HfS2, sheet
functional: r2SCAN
electron affinity: 5.0 eV